DFT results

Within DFT-r2SCAN, BeMnF6 (P2_1/m, monoclinic) (remark: the crystal is unstable) is found to have a decomposition energy per F2 released of 2.72 eV per molecule.
Within DFT-r2SCAN, calcium tetraboride (P4/mbm, tetragonal) is found to have an E_f of -0.5 eV/atom.
Within DFT-r2SCAN, Ti2NbAl2 (Pmn2_1, orthorhombic) is found to have a total magnetic moment per atom of 0.0 Bohr magnetons per atom.
MnCo2As (I-4, tetragonal) was studied in DFT-r2SCAN, where its maximum on-site magnetic moment equals 3.29 Bohr magnetons, its J_s equals 1.44 T, its magnitude of the spin polarization at the Fermi level equals 26 % and its energy gain of the FM state over the most stable alternative spin configuration equals 22 meV per magnetic atom.
Within DFT-r2SCAN, TlCuF6 (Fm-3m, cubic) is found to have a total magnetic moment per atom of 0.0 Bohr magnetons per atom.
ordered Cd0.75Zn0.25Te (P-43m, cubic) was studied in GW (G0W0@HSE06), where its calculated band gap equals 2.1 eV.
FePd2Be3 (P4/mmm, tetragonal) was studied in DFT-PBEsol, where its E_f equals -0.5 eV/atom.
a strontium telluride(2 1 1) slab (I-43m, cubic) was studied in r²SCAN+rVV10, where its surface energy equals 0.5 J m-2.